When (cyclopentadienyl)tris(dimethylamido)hafnium adsorbed on a full inhibitor layer of octylphosphonic acid (bound by OctPO3H2 + OH* → PC8H18O3* + H2O; 4.1 per nm²), less one molecule per cell, on amorphous SiO2 with 4.1 OH per 100 Å² of surface (1.45 nm² supercell) is calculated with HSE06-D3(BJ)//r2SCAN+rVV10 (remark: not checked against measurements; one patch of a glass that a learned potential made; the reference layer relaxed to a lower form; the slab has a lower form), the molecular adsorption energy (negative if bound) is -0.80 eV.
We ran r2SCAN+rVV10 on the reaction Ru(EtCp)2 → C14H17Ru* + H* (by C-H scission, on the surface's metal atoms; Ru(EtCp)2 = bis(ethylcyclopentadienyl)ruthenium) at a full inhibitor layer of aniline (bound by aniline → C6H6N* + ½ H2; 3.5 per nm²) on W(110) with a (2×1) array of threefold-coordinated O adatoms at a coverage of 0.5 ML (1.70 nm² supercell) (remark: an unconfirmed saddle; the inhibitors move aside, over an unknown barrier) and found that its reacting C-H distance at the transition state is 1.66 Å, its reacting H-W distance at the transition state is 1.88 Å and its reacting C-W distance at the transition state is 2.38 Å.
When bis(acetylacetonato)dicarbonylruthenium adsorbed on a full inhibitor layer of aniline (bound by aniline → C6H6N* + ½ H2; 5.4 per nm²), less one molecule per cell, on Cu (111), bare (1.48 nm² supercell) is calculated with r2SCAN+rVV10, the shortest distance from the molecule's O to an inhibitor's H is 2.40 Å, the height of the precursor's Ru above the undisturbed layer's top heavy atom is 4.2 Å and the net Bader charge of the adsorbed molecule is -0.02 e.
We ran ωB97M-V//r2SCAN+rVV10 on the reaction [C4H9S]* + LaCp3 → C5H5* + [C4H9S]La(C5H5)2* (LaCp3 = tris(cyclopentadienyl)lanthanum) at a full inhibitor layer of butanethiol (bound by BuSH + OH* → C4H9S* + H2O; 3.3 per nm²) on amorphous HfO2 with 6.7 OH per 100 Å² of surface (1.19 nm² supercell) (remark: not checked against measurements; one patch of a glass that a learned potential made) and found that its reaction energy (from the separated reactants to the separated products) is 1.76 eV.